Simulation summary

crystal; space group; case; method; remark; density of states within about 0.4 eV of the Fermi level [states/eV per atom]
AgCu2; P-3m1; -; WC; doubtful; 0.298
Sn2Si3C4Ge; Cm; As substituting for C (next to 4 Sn), 1 in 12; DFT-LDA; -; 0.150